Simulation summary

| formula | system | method | remark | segregation energy from an interstitial site in bulk W (negative if bound) [eV] |
|---|---|---|---|---|
| H at the Σ5 symmetric tilt grain boundary with [001] tilt axis and (210) GB plane in bcc W | most favorable interstitial site, 1 solute per 0.90 nm² of boundary | r2SCAN meta-GGA | this method missed its lab check | -1.03 |